DFT (r2SCAN) run on Cu2GaS3 (space group Imm2) finished: shear modulus = 32 GPa, Young's modulus = 85 GPa
r2SCAN+rVV10 run on Y3N2 (space group R-3m) finished: shear modulus = 50 GPa, Young's modulus = 128 GPa
DFT (r2SCAN) run on Gd16Si8O37 (space group P1), (01-1) surface finished: surface energy = 1.02 J/m2
r2SCAN+U run on Tl2WO4 (space group P-1) (remark: without LO-TO splitting) finished: top optical phonon = 825 cm-1
r2SCAN with spin-orbit coupling run on rock salt MgSe finished: split-off energy of the valence edge in r2SCAN = 0.415 eV, spin splitting at the valence edge in r2SCAN = 0.000 meV, linear coefficient of the valence edge's spin splitting in r2SCAN = 0.00 eV Å, share of Rashba's pattern in the valence edge's spins in r2SCAN = 0.00 %, spin splitting at the conduction edge in r2SCAN = 0.000 meV
r2SCAN+rVV10 run on IrAsSe (space group R-3) finished: net moment = 0.00 μB/atom
DFT (r2SCAN) run on Ti7Ta5Pd16 (space group Pmmm) finished: energy of formation = -0.54 eV/atom
DFT (r2SCAN) run on Ba2Nb7H2O8 (space group I4/mmm) finished: shear modulus = 65 GPa, Young's modulus = 158 GPa